crystal	space group	functional	interband contribution to ε_2 at 0.5 eV	interband contribution to ε_2 at 0.75 eV	interband contribution to ε_2 at 1 eV	interband contribution to ε_2 at 1.25 eV	interband contribution to ε_2 at 1.5 eV	interband contribution to ε_2 at 2 eV
Y2Pd5Zn5	Pmmm	DFT (r2SCAN)	72	40	33	20	14	9.7